* amorphous In-Zn oxide (In:Zn = 1:5), Zn atom (bonded to 4 O; 3.43 Å from the defect) at an O vacancy holding one H (charge +1; as H on metal; the missing O was bonded to 1 In and 3 Zn; nearest metals Zn at 2.0 Å, Zn at 2.2 Å, In at 2.6 Å, Zn at 2.7 Å and Zn at 3.2 Å): HSE06 on r²SCAN geometries (remark: such values missed their lab check; a learned potential made the glass) C_Q(⁶⁷Zn) -10.9 MHz
* (001)-oriented polar orthorhombic Hf$_{0.5}$Zr$_{0.5}$O$_2$ (space group Pca2_1) between short-circuited titanium-terminated TiN(111) electrodes, 8 cation planes thick, ordered alloy, rock-salt TiN strained to fit the film, single domain, polarization counted from cubic fluorite, with Ge in place of all the outermost cations at its top interface, at the bottom electrode: spin-polarized r²SCAN+rVV10 on geometries relaxed without spin (remark: the same calculation in r2SCAN+rVV10 missed its lab check; an interface reacted; includes any change in the interface's bonding) ferroelectric modulation of the electron barrier height (polarisation away from minus towards the electrode) 0.54 eV
* corundum (aluminum(III) oxide), lanthanum-calcium pair (LaAl–CaAl), charge 0, spin 1/2, about C1 symmetry, nucleus: La with 10 O at 2.14 to 2.99 Å, part of the defect, 4.09 Å from the atom with the most spin: DD-PBE0 on HSE06 geometries spin density integrated over the atom's Voronoi cell 0.030 electrons
* amorphous Ga-Zn mixed oxide with a molar Ga-to-Zn ratio of 1:2, O atom (neighbours Ga at 1.83 Å (which has 4 O), Zn at 1.90 Å (4 O), Zn at 1.96 Å (5 O)), no defects, quench #3, broadening = 1 eV, energy calibrated to expt. ZnO peak: r²SCAN with half a core hole (remark: such values missed their lab check; a learned potential made the glass) O K-edge absorption onset at a cross section of 0.25 Mb 532.10 eV, intensity-weighted mean energy of the O K-edge absorption (528–548 eV) 538.71 eV, oxygen K-edge absorption peak energy (1st of 2 peaks) 536.5 eV, energy of the 2nd of 2 maxima in the oxygen K-edge X-ray absorption spectrum 542.1 eV
* rearranged form of bare monoclinic HfO2(001), then modified (O replaced by 2 Cl: 2.8 per nm²), recoil ejection of HfCl from the surface, kick along the outward normal to the group HfCl as a whole, which has 3 Hf-O and 1 Hf-Cl bonds to the surface and whose Hf lies 2.27 Å below the highest atom, 1.06 nm² cell at 0 K: PBEsol on r²SCAN geometries (remark: not checked against measurements) rigid separation energy of neutral HfCl from the surface (no atoms relaxed) 18.28 eV
* O dangling bond (backed by three Hf) near the interface of amorphous HfO$_2$ on monolayer WS$_2$, 1.8 Å into the amorphous HfO2 from interface 1, total charge 0, reaction: O-H + H′2 → O-H′ + HH′: RPBE (remark: one path at one site in one model; an end point may not be fully relaxed; more than one step, with one saddle converged; the path dips below its end; not checked against measurements) reverse barrier 1.08 eV
* amorphous In-Ga-Zn oxide (In:Ga:Zn = 1:4:1), O atom (bonded to 2 Ga and 1 Zn; 3.13 Å from the defect) at an O vacancy (charge 0; the missing O was bonded to 1 Ga and 2 Zn; nearest metals Zn at 1.5 Å, Ga at 1.7 Å, Zn at 1.9 Å, Ga at 3.2 Å and In at 3.6 Å): r2SCAN (remark: not checked against measurements; a learned potential made the glass; includes a lasting rearrangement of the glass; with the core hole its sign may differ) ΔE$_B$(O 1s, initial state) with respect to the pristine-film O average -0.16 eV, O 1s BE shift (initial state only, same atom, defective minus pristine) 0.05 eV
* reaction Ni(dmap)2* → Ni(dmap)* + dmap* on Al/Ni-terminated NiAl(110) precovered with 7.3 CH3 per nm², 1.64 nm² cell, dmap: 1-dimethylamino-2-propoxide: RPBE//rev-vdW-DF2 (remark: the clean surface was searched harder than the layer; only an estimate, as no saddle converged; it binds differently on the clean surface; DFT didn't follow the whole path; the clean surface's value is doubtful) ΔE$_a$,app (covered − clean), with gas-phase reference states 2.87 eV
* amorphous Ga-Zn mixed oxide with a molar Ga-to-Zn ratio of 1:1, Ga atom (with a share of the trapped electrons; neighbours O at 1.83, 1.90 and 1.91 Å; nearest metal Ga at 2.43 Å; 1.72 Å from the defect) at an O vacancy (charge 0; the missing O was bonded to 2 Ga and 1 Zn; nearest metals Ga at 1.2 Å, Ga at 1.7 Å, Zn at 2.7 Å, Ga at 3.1 Å and Zn at 3.3 Å): r²SCAN ΔSCF (remark: not checked against measurements; a learned potential made the glass) Ga 2p XPS binding energy shift vs. the mean over Ga atoms in the defect-free film -0.33 eV
* adsorbed H$_2$ on RhAl(110) (mixed Al/Rh termination, CH$_3$ precoverage 8.9 nm⁻²), 1.01 nm² surface supercell: r²SCAN+rVV10//rev-vdW-DF2 (remark: the same calculation in rev-vdW-DF2 missed its lab check on clean surfaces) E$_{ads}$ (negative if bound) -0.05 eV
* wurtzite AlN (space group P63mc), Hf on Al's site next to a vacancy of Al, charge -1, spin 1/2, about C1 symmetry, nucleus: Al with 4 N at 1.88 to 1.90 Å, 4.6 Å from the atom with the most spin: r²SCAN on HSE06 geometries aluminum-27 nuclear quadrupole coupling eQV_zz/h 1.85 MHz, spin density integrated over the atom's Voronoi cell 0.004 electrons
* gaseous PMe2(SiMe3), name: dimethyl(trimethylsilyl)phosphine: ωB97X-D3(BJ) P–C distance (center to ligand) 1.850 angstrom, P–Si interatomic distance 2.242 angstrom, C–P–C angle 100 degrees, C-P-Si bond angle 100 degrees
* LiF (space group Fm-3m), in tension along [111], other stresses relaxed: r2SCAN (remark: past the first instability in r2SCAN) stored elastic energy at 47.5% elongation 612.6 meV/atom, stored elastic energy at 50% elongation 664.3 meV/atom, stored elastic energy at 52.5% elongation 716.5 meV/atom, stored elastic energy at 55% elongation 769.1 meV/atom, stored elastic energy at 57.5% elongation 821.8 meV/atom
* pseudomorphic Al$_{0.25}$Ga$_{0.75}$N/GaN(0001), Ga atom (bonded to 3 N at 1.93 Å; 2.0 Å from the defect's centre; 6.2 Å into the GaN from the interface at the Ga face (0001) of GaN) at an N vacancy (charge +1; 6.2 Å into the GaN from the interface at the N face (000-1) of GaN) in a stack: r²SCAN ΔSCF on HSE06 geometries (remark: atoms' shifts narrowly missed their lab check; one small model of the interface; the alloy is an ordered stand-in) Ga 2p binding energy shift referenced to the average in the interior of defect-free GaN 0.54 eV
* H at the Σ5 (001) twist grain boundary in fcc Ir, interstitial, 1.35 solute atoms per nm²: PBEsol+SOC + Landauer transport (remark: the same calculation in r2SCAN missed its lab check on pure metals' clean boundaries; may not be converged) excess specific resistance relative to the clean boundary 0.012 fΩ m², ASR (area-specific resistance) 0.624 fΩ m², average probability of electron reflection 54.5 %, areal Landauer conductance 0.8739 ×10¹⁵ S/m²
* indium monophosphide (space group F$\bar{4}$3m, #216), indium recoil atom, PKA bonded to 4 P, 144-atom supercell, T = 0 K, recoil about 3° off [$\bar{1}$$\bar{1}$$\bar{1}$] and 68° from the direction to a bonded neighbor, impact parameter 2.2 Å with the P atom 4.4 Å ahead: r²SCAN molecular dynamics (remark: not checked against measurements) total formation energy of the relaxed defects left by a recoil of 10.9 eV 5.48 eV, total formation energy of the relaxed defects left by a recoil of 11.9 eV 5.48 eV
* methyl-terminated OSG (SiCOH) with Me/Si ≈ 0.33 (Si$_{30}$C$_{10}$O$_{55}$H$_{30}$ cell), reaction Si-CH3 + HBr → Si-Br + CH4 of one molecule with one Si-CH3 bond, for one 1.84 Å Si–C bond selected for low transition-state energy, attacked Si coordinated by 3 O and 1 C, leaving C by 3 H and 1 Si, at 111°, 111° and 111° to the breaking bond: transition-state theory on r²SCAN+rVV10 (remark: not checked against measurements; the glass is a bond-switching model; no tunnelling or back reaction) lg A at 900 °C (prefactor A in s⁻¹, incl. ZPVE contribution) 12.6
* the intermediate in the aqueous cleavage of the Ti-N bond of Ti(OOH)(OH)2-NHTi(OH)3 (a cluster model of titanium nitride in peroxide) by F⁻, 3 further explicit waters, etchant at 1 mol/L, a path on which the metal first binds the new group; at this point: with the bond whole and a new group other than water on the metal: B3LYP-D4/C-PCM new bond–leaving group bond angle 96 degrees
* Mo((CH3)3CN)2Cl2 adsorbed on Mo(110) precovered with 11.4 H per nm², 1.75 nm² surface supercell: r²SCAN+rVV10//rev-vdW-DF2 (remark: the same calculation in rev-vdW-DF2 missed its lab check on clean surfaces) E$_{ads}$ (negative if bound) -4.81 eV
* gaseous Ge(NHMe)(NEtMe), name: (ethylmethylamido)(methylamido)germanium: binary-encounter-Bethe (BEB) theory on Hartree-Fock orbitals with an ωB97M-V threshold (remark: not checked against measurements) total cross section for ionization by electron impact at 8 eV 0.0128 Å², total cross section for ionization by electron impact at 10 eV 0.578 Å², total cross section for ionization by electron impact at 12 eV 1.54 Å², total cross section for ionization by electron impact at 15 eV 3.25 Å²
* otherwise H-covered Si(001)-2×1, reaction Si(SiH3)4(g) → Si(SiH3)3* + SiH3* (dissociative adsorption) at the two atoms of one dimer (bare Si and bare Si), 2.36 nm² cell: r²SCAN+rVV10 (remark: this method missed its lab check on barriers) activation energy E$_a$ measured from the adsorbed state 0.45 eV, E$_{TS}$ relative to the separated reactants -0.13 eV, reverse barrier 2.73 eV, overall reaction barrier, taken as the largest uphill energy difference from any earlier to any later state 0.45 eV
* gallium monophosphide, tantalum at the gallium position (TaGa), total magnetic moment 1 μB for q = +1 and 2 μB for q = 0: r2SCAN (remark: from an extrapolated curve; such barriers missed their lab check, and real ones can be far lower) E$_b$,p (classical, CC diagram, q = 0 before capture) 0.57 eV
* Te-doped AlN (P63mc, 6.25% of N sites substituted, 3.0×10²¹ cm⁻³), neutral dopants in a periodic supercell, undoped r2SCAN lattice parameters, without SOC: r2SCAN (remark: not checked against measurements; the structure may be peculiar to so small a cell) computed mean energy of the lowest minority-spin impurity band in the gap above the valence band edge 0.28 eV, computed lower edge of the lowest minority-spin in-gap impurity band relative to the VBM -0.06 eV, computed top of the lowest minority-spin impurity band in the gap above the valence band edge 1.37 eV, degree of occupation of the lowest minority-spin impurity band in the forbidden gap 100 %, Te site-projected fraction of the lowest minority-channel impurity band in the gap 43 %, weight of the lowest minority-spin in-gap impurity band on the atoms neighboring Te 8 %
* amorphous In-Ga-Zn-O (In:Ga:Zn = 2:1:3), O atom (bonded to 2 In and 2 Zn; 3.63 Å from the defect) at an O vacancy holding two H (charge +2; as one H on metal and a hydroxyl; the missing O was bonded to 2 In and 2 Zn; nearest metals In at 2.1 Å, In at 2.2 Å, Zn at 2.6 Å, Zn at 3.1 Å and Zn at 3.2 Å): LAK on r²SCAN geometries (remark: such values missed their lab check; a learned potential made the glass; the sign means little, as η is near 1) oxygen-17 quadrupolar coupling C_Q -2.87 MHz